Simulation summary

When the ligand transfer F* + SiI(CH3)3 → I* + SiF(CH3)3, which hands I to the added Al atom (originally bonded to 5 F) on α-AlF$_{3}$(01$\bar{1}$2) decorated with a single added AlF$_{3}$ unit (cell area 1.92 nm²) is calculated with r2SCAN+rVV10, the ZPE correction to the activation energy from the adsorbed state is -0.04 eV, the ΔZPE‡ (separated reactants → TS) is -0.03 eV and the ΔZPE_ads (before reaction) is 0.01 eV.
We ran r2SCAN+rVV10 on the reaction NH3 → NH2* + H* (dissociative adsorption) on bare α-quartz SiO2(0001), closed by siloxane bridges (1.44 nm² cell) (remark: the saddle may be that of another motion) and found that its ZPE correction to the activation energy relative to the adsorbed state is -0.06 eV and its zero-point vibrational energy (ZPVE) correction to the transition state energy with respect to the isolated reactants is 0.06 eV.
When the reaction O-H* + TiCl4 → O-TiCl3* + HCl (first ligand exchange) on Si0.5Ge0.5(100), with OH on each dimer's Si and H on its Ge, on alternate sides of the row (1.22 nm² cell) is calculated with r2SCAN+rVV10 (remark: one random arrangement of the alloy), the ZPE correction to the activation barrier, relative to the adsorbed state is -0.15 eV, the difference in zero-point energy between the transition state and the separated reactants is -0.12 eV, the zero-point vibrational energy (ZPVE) correction to the adsorption energy of the reactant before it reacts is 0.03 eV and the zero-point energy correction to the reaction energy from the separated reactants to the separated products is -0.11 eV.
We ran r2SCAN+rVV10 on the reaction SiH4(g) → SiH3* + H* (dissociative adsorption) at the two atoms of one dimer (bare As and bare As) on clean AlAs(001)-c(4×4)β surface (centre dimer within its dimer block, A = 1.28 nm²) and found that its ZPE correction to the activation energy relative to the adsorbed state is -0.07 eV, its zero-point vibrational energy (ZPVE) correction to the transition state energy with respect to the isolated reactants is -0.05 eV and its ΔZPE of adsorption prior to reaction is 0.03 eV.
We ran r2SCAN+rVV10 on the etch step (*Si)2(*SiCl)CCl + HCl(g) → (*Si)2CHCl + *SiCl2 (HCl breaking the C-Si dimer bond; C in place of the reacting Si atom) on (2×1)-reconstructed Si(100) surface with each dimer atom capped by a single Cl (in-plane cell area of 1.18 nm²) and found that its zero-point energy correction to the barrier relative to the adsorbed reactant is -0.03 eV, its zero-point correction to the barrier measured from the separated reactants is -0.01 eV, its zero-point vibrational energy (ZPVE) correction to the pre-reaction adsorption energy is 0.02 eV and its change in zero-point energy from the separated reactants to the product is 0.18 eV.
When the reaction H2O → OH* + H* (dissociative adsorption) on bare Cu(110) surface (surface supercell of 1.08 nm²) is calculated with r2SCAN+rVV10, the ZPE correction to the activation barrier, relative to the adsorbed state is -0.22 eV, the difference in zero-point energy between the transition state and the separated reactants is -0.15 eV, the zero-point vibrational energy (ZPVE) correction to the adsorption energy of the reactant before it reacts is 0.07 eV and the zero-point vibrational energy (ZPVE) correction to the reaction energy of the product relative to the separated reactants is -0.05 eV.
When the etch step (*N)2SiF2 + HCl(g) → (*N)SiClF2 + *NH (HCl breaking the Si-N back bond; once the site has reacted with 1 HF) on NH$_{2}$/NH-terminated a-Si$_{3}$N$_{4}$ (4.3 NH$_{2}$ nm⁻², 4.3 NH nm⁻²) (Si center, neighbors before reaction F (1.59 Å), F (1.60 Å), N (1.71 Å) and N (1.73 Å), scission of the 1.71 Å bond, 1.16 nm² cell) is calculated with r2SCAN+rVV10 (remark: a proton is already shared or passed in the adsorbed state; one patch of a glass that a learned potential made; one site of one small amorphous model; the saddle covers only a later part of the step; the saddle may be that of another motion; the surface is metastable, as it has a lower form), the zero-point energy correction to the barrier relative to the adsorbed reactant is 0.00 eV.
When the reaction SnH2* → SnH* + H* (decomposition of an adsorbed fragment; the group's H moves to a surface Ge atom that is two bonds from its site) bridging the two atoms of one dimer (Ge and Ge) on otherwise clean Ge(001)-2×1 (2.56 nm² cell) is calculated with r2SCAN+rVV10, the ZPE correction to the barrier is -0.06 eV and the zero-point correction to ΔE$_{rxn}$ is 0.02 eV.
When the etch step (*C)3Si• + NF3(g) → (*C)3SiF + NF2(g) (the dangling bond taking F from NF3) on 4H-SiC(0001) surface with each topmost Si atom terminated by one H atom (in-plane cell area of 0.98 nm²) is calculated with r2SCAN+rVV10 (remark: on the hexagonally stacked one of this polytype's two terraces), the zero-point energy correction to the barrier relative to the adsorbed reactant is -0.04 eV, the zero-point correction to the barrier measured from the separated reactants is -0.03 eV, the zero-point vibrational energy (ZPVE) correction to the pre-reaction adsorption energy is 0.01 eV and the zero-point energy correction to the reaction energy from separated reactants to separated products is -0.02 eV.
When the etch step *Ga + *OH + HF(g) → *Ga-F + H2O(g) (HF turning OH into H2O; once the site has reacted with 1 HF) on bare (010) surface of β-Ga$_{2}$O$_{3}$ (in-plane cell area of 1.37 nm²) is calculated with r2SCAN+rVV10 (remark: the surface is metastable, as it has a lower form), the zero-point energy correction to the barrier relative to the adsorbed reactant is -0.02 eV, the zero-point correction to the barrier measured from the separated reactants is 0.06 eV, the zero-point vibrational energy (ZPVE) correction to the pre-reaction adsorption energy is 0.08 eV and the zero-point energy correction to the reaction energy from separated reactants to separated products is -0.02 eV.
When the etch step *GaF2 + HF(g) → *GaF2-F + H (on 1 N) (HF splitting its H-F bond) on GaN(0001), with three F for every four top Ga atoms (1.05 nm² cell) is calculated with r2SCAN+rVV10 (remark: the polar slab has an unscreened field), the ZPE correction to the activation energy from the adsorbed state is -0.07 eV, the ΔZPE‡ (separated reactants → TS) is -0.01 eV and the ΔZPE_ads (before reaction) is 0.06 eV.
We ran r2SCAN+rVV10 on the reaction O-H* + Zr(NMe2)4 → O-Zr(NMe2)3* + HNMe2 (first ligand exchange) on monoclinic ZrO$_{2}$($\bar{1}$11), hydroxylated with 2.3 nm⁻² terminal OH, 2.3 nm⁻² bridging OH and 2.3 nm⁻² H$_{2}$O (surface supercell of 1.33 nm²) (remark: other bonds change too) and found that its ZPE correction to the activation barrier, relative to the adsorbed state is -0.05 eV, its difference in zero-point energy between the transition state and the separated reactants is -0.04 eV, its zero-point vibrational energy (ZPVE) correction to the adsorption energy of the reactant before it reacts is 0.01 eV and its zero-point energy correction to the reaction energy from the separated reactants to the separated products is 0.00 eV.
We ran r2SCAN+rVV10 on the etch step *GaBr + HBr(g) → *GaBr-Br + H (on 1 As), where Br is shared with Ga (HBr splitting its H-Br bond; once the site has reacted with 1 HBr) on bare GaAs(110) (1.35 nm² cell) (remark: the molecule first splits at other atoms; the saddle covers only a later part of the step) and found that its zero-point correction to the activation barrier (from the start of the path) is 0.00 eV and its zero-point correction to the barrier measured from the separated reactants is 0.06 eV.
When the reaction H2O(g) + CH3* → OH* + CH4(g) (exchange with a surface group; the molecule's H atom bonds to the surface group's C atom, and the rest of the molecule stays on the surface) at a surface In atom on H-precovered InN(0001), reaction site excepted (three-quarters of the surface atoms H-terminated, an adjacent In among them, A = 1.30 nm² per cell) is calculated with r2SCAN+rVV10, the ZPE correction to the activation barrier, relative to the adsorbed state is -0.13 eV, the difference in zero-point energy between the transition state and the separated reactants is -0.03 eV, the zero-point vibrational energy (ZPVE) correction to the adsorption energy of the reactant before it reacts is 0.10 eV and the zero-point energy correction to the reaction energy from the separated reactants to the separated products is 0.04 eV.